First-principles data

Calculations on Pd(111) on Li3PO4(010) (lithiophosphate structure) with r2SCAN+rVV10 with HSE06 band edges yield an n-type Schottky barrier height of 4.86 eV.

With r2SCAN+rVV10 with HSE06 band edges, we obtain for tetragonal MoSi2(001) on top of cubic InSb(110) (remark: this method failed a lab check: a barrier's change between two metals on one substrate) an n-type Schottky barrier height of -0.20 eV and a p-type Schottky barrier height of 0.29 eV.

Calculations on HfPd3 on Si(001) with r2SCAN with HSE06 band edges (remark: this method failed its lab check) yield an n-type Schottky barrier height of 0.58 eV and a p-type Schottky barrier height of 0.54 eV.

With r2SCAN with HSE06 band edges, we obtain for the PtSn/AlP(110) contact (remark: this method failed its lab check) an n-type Schottky barrier height of 0.89 eV and a p-type Schottky barrier height of 1.37 eV.

Calculations on the IrSn2/AlGaAs2(001) contact with r2SCAN with HSE06 band edges (remark: this method failed its lab check) yield an n-type Schottky barrier height of 1.00 eV and a p-type Schottky barrier height of 0.74 eV.

With r2SCAN+rVV10 with HSE06 band edges, we obtain for P21/c Pt5Se4(001) on Fm-3m CaF2(110) (remark: this method failed a lab check: a barrier's change between two metals on one substrate) an n-type Schottky barrier height of 5.14 eV and a p-type Schottky barrier height of 4.36 eV.

Calculations on fcc Cu(110) on top of cubic CdSe(110) with r2SCAN+rVV10 with HSE06 band edges (remark: this method failed a lab check: a barrier's change between two metals on one substrate) yield an n-type Schottky barrier height of -0.18 eV and a p-type Schottky barrier height of 1.57 eV. As measured, Cu on CdSe has a Schottky barrier for electrons of 0.33 eV (300 K).

Calculations on the rock salt-structured KCl(001)–Au(001) interface with r2SCAN+rVV10 with HSE06 band edges yield an n-type Schottky barrier height of 3.44 eV.

Calculations on rutile RuO2(110) on top of cubic MgSe(100) with r2SCAN+rVV10 with HSE06 band edges (remark: this method failed a lab check: a barrier's change between two metals on one substrate) yield an n-type Schottky barrier height of 1.53 eV and a p-type Schottky barrier height of 1.01 eV.

With r2SCAN with HSE06 band edges, we obtain for the YPd3/AlGaN2(000-1) contact (remark: this method failed its lab check) an n-type Schottky barrier height of 2.11 eV and a p-type Schottky barrier height of 2.08 eV.

With r2SCAN+rVV10 with HSE06 band edges, we obtain for cubic TiW(100) [bcc (100)] on top of cubic Ca3SnO(100) (remark: this method failed a lab check: a barrier's change between two metals on one substrate) an n-type Schottky barrier height of 0.75 eV and a p-type Schottky barrier height of -0.51 eV.

Calculations on cubic LaNi2(111) on top of hexagonal MoSe2(0001) with r2SCAN+rVV10 with HSE06 band edges (remark: this method failed a lab check: a barrier's change between two metals on one substrate) yield an n-type Schottky barrier height of 0.54 eV and a p-type Schottky barrier height of 0.86 eV.